Calculated properties

Compound & Space group & Case & Functional & Remark & Total magnetic moment per cell [μ_B] & max. atomic spin moment ms [μ_B] \\
\hline
LiNbO6W & R3 & Zn substitutional on Li (Zn(Li)), 1 in 4 & GGA-PBE & doubtful & 0.307 & 0.058 \\
anatase-type O2Zr & - & Nb substitutional on Zr (Nb(Zr)), 1 in 10 & GGA-PBE & - & 0.925 & 0.612 \\